PBE+D3(BJ) run on GePbCSn in R3m finished: electronic DOS in a window of about ±0.2 eV centered on the Fermi energy = 0.191 states/eV per atom
DFT (r2SCAN) run on strontium aluminum silicide (SrAl2Si2) in P-3m1, (10-11) surface, 13.0 Å film (remark: doubtful) finished: electronic DOS in a window of about ±0.2 eV centered on the Fermi energy = 0.035 states/eV per atom
DFT (PBEsol) run on NaLi6Sc intermetallic in R-3m, (10-10) surface, 5.8 Å film finished: electronic DOS in a window of about ±0.2 eV centered on the Fermi energy = 0.907 states/eV per atom
rSCAN run on hcp Cu in P63/mmc, (0001) surface, 14.9 Å film finished: electronic DOS in a window of about ±0.2 eV centered on the Fermi energy = 0.333 states/eV per atom
DFT (PBE) run on YNi, (001) film, about 11 Å thick, with Al for the outermost Ni finished: electronic DOS in a window of about ±0.2 eV centered on the Fermi energy = 1.001 states/eV per atom
DFT (PBE) run on B31 nickel monosilicide, (001) surface, 5.5 Å film finished: electronic DOS in a window of about ±0.2 eV centered on the Fermi energy = 0.619 states/eV per atom
PBE+D2 run on NiPdGeSi in Pmn2_1 finished: electronic DOS in a window of about ±0.2 eV centered on the Fermi energy = 0.289 states/eV per atom
DFT (PBEsol) run on MgSc2Ga2 intermetallic in P4/mbm, (100) surface, 3.6 Å film (remark: doubtful) finished: electronic DOS in a window of about ±0.2 eV centered on the Fermi energy = 1.187 states/eV per atom
DFT (PBE) run on yttrium tantalum silicide (YTaSi2) in Pmc2_1, (010) surface, 10.6 Å film finished: electronic DOS in a window of about ±0.2 eV centered on the Fermi energy = 0.582 states/eV per atom
PW91 run on TiWSi4 in F222, (110) surface, 8.2 Å film finished: electronic DOS in a window of about ±0.2 eV centered on the Fermi energy = 0.523 states/eV per atom
DFT (LDA) run on NbSSe in R3m, sheet, 1 layer finished: electronic DOS in a window of about ±0.2 eV centered on the Fermi energy = 0.909 states/eV per atom
DFT (PBEsol) run on InGaSbBi in R3m finished: electronic DOS in a window of about ±0.2 eV centered on the Fermi energy = 0.105 states/eV per atom, polycrystalline shear modulus in the Voigt-Reuss-Hill approximation = 19.20 GPa, modulus of elasticity (Hill average) = 49.95 GPa, elastic stiffness c11 = 68.13 GPa, elastic stiffness c12 = 29.22 GPa, elastic stiffness c13 = 25.86 GPa